Calculated properties

RPBE//r2SCAN+rVV10 predicts that the reaction BH3(g) + Cl* → BH2* + HCl(g) (exchange with a surface group; the two bonds swap partners) at a surface Ge atom on Cl-covered Ge(001)-2×1 (2.56 nm² cell) (remark: not checked against measurements) has an adsorption energy before reaction (negative if bound) of 0.19 eV and a reaction energy (from the separated reactants to the separated products) of 0.16 eV.